Calculations on interstitial B in alpha-quartz SiO2 (P3221) (charge -1, C1 symmetry, local vibrational mode: the highest of 2, mainly a stretch of O-B) with r²SCAN yield a share of the mode's kinetic energy (on the defect's B) of 0.54, a share of the mode's kinetic energy (on an O 1.31 Å from the defect's B) of 0.42 and an angle of the motion from the c axis (for the defect's B) of 42 degrees.
With r²SCAN, we obtain for the hydrogen-nitrogen pair (H_i–N_O) in alpha-Al2O3 (charge 0, C1 symmetry, local vibrational mode: the highest of 3, mainly a stretch of N-H) a share of the mode's kinetic energy (on the defect's H) of 0.94, a share of the mode's kinetic energy (on the defect's N) of 0.06 and an angle of the motion from the c axis (for the defect's H) of 45 degrees.
Calculations on the hydrogen interstitial (H_i) in monoclinic HfZrO4 (Pc, #7) (polar orthorhombic phase, Hf and Zr in alternate (001) planes, charge +1, C1 symmetry, local vibrational mode: the 2nd highest of 3, a bend or wag of H across its bond to O) with r²SCAN yield a share of the mode's kinetic energy (on the defect's H) of 0.91 and a share of the mode's kinetic energy (on an O 0.97 Å from the defect's H) of 0.05.
Calculations on Cd on In's site next to O on P's site in zinc-blende InP (F-43m) (charge 0, C3v symmetry, local vibrational mode: the highest of 2, 2-fold degenerate) with r²SCAN (remark: the structure may be metastable in r2SCAN) yield a share of the mode's kinetic energy (on the defect's O) of 0.90.
With r²SCAN, we obtain for the oxygen-gold pair (O_i–Au_Si) in diamond cubic Si (charge 0, Cs symmetry, local vibrational mode: the 2nd highest of 2, mostly of atoms other than the defect's O) a share of the mode's kinetic energy (on a Si 1.63 Å from the defect's O) of 0.49, a share of the mode's kinetic energy (on a Si 1.62 Å from the defect's O) of 0.43 and a share of the mode's kinetic energy (on the defect's O) of 0.04.
Calculations on the carbon-boron pair (C_i–B_Si) in 4H-SiC (4H polytype, charge -1, Cs symmetry, local vibrational mode: the 3rd highest of 3, mostly of atoms other than the defect's C and B, in a phonon gap) with r²SCAN yield a share of the mode's kinetic energy (on a C 1.60 Å from the defect's C, the higher in share of 2 such) of 0.32, a share of the mode's kinetic energy (on a C 1.60 Å from the defect's C, the lower in share of 2 such) of 0.26 and a share of the mode's kinetic energy (on a C 1.61 Å from the defect's B) of 0.07.
Calculations on the vacancy-oxygen pair (V_Ga–O_N) in wurtzite GaN (charge -2, Cs symmetry, local vibrational mode: the only one, in a phonon gap) with r²SCAN yield a share of the mode's kinetic energy (on the defect's O) of 0.39, a share of the mode's kinetic energy (on a Ga 1.90 Å from the defect's O, the higher in share of 2 such) of 0.14, a share of the mode's kinetic energy (on a Ga 1.91 Å from the defect's O) of 0.14, a share of the mode's kinetic energy (on a Ga 1.90 Å from the defect's O, the lower in share of 2 such) of 0.14 and an angle of the motion from the c axis (for the defect's O) of 68 degrees.
With r²SCAN, we obtain for Al on Si's site next to Si on N's site in beta-Si3N4 (P63/m) (charge +4, Cs symmetry, local vibrational mode: the 2nd highest of 3, mostly of atoms other than the defect's Al, in a phonon gap) a share of the mode's kinetic energy (on an N 2.02 Å from the defect's Al) of 0.29, a share of the mode's kinetic energy (on an N 1.98 Å from the defect's Al, the higher in share of 2 such) of 0.25, a share of the mode's kinetic energy (on a nearby N) of 0.08 and a share of the mode's kinetic energy (on an N 1.98 Å from the defect's Al, the lower in share of 2 such) of 0.04.